First-principles data

Task: estimate the DFT (r2SCAN) result for amorphous Si0.28Sr0.26Al0.23Zr0.23O1.625 (remark: a learned potential made the glass).
Answer: ε_s 10.8

Task: estimate the r2SCAN with HSE06's shift result for amorphous Sn51Zn25Si24 oxide (remark: a learned potential made the glass).
Answer: refractive index at a wavelength of 633 nm 1.896

Q: What does r2SCAN+rVV10 give for amorphous Si0.7Sr0.24Al0.06OxNy (N/(N+O) = 0.68) (remark: a learned potential made the glass)?
A: The volumetric mass density is 3.318 g/cm3, the Young's modulus E is 131 GPa, the mean cation coordination number is 4.68, the average bond length d_avg is 2.070 Å and the formation energy relative to the pure elements is -1.78 eV per atom.

Task: estimate the DFT (r2SCAN) result for amorphous Ge32As14Te30Se24 (remark: a learned potential made the glass).
Answer: ε_s 16.4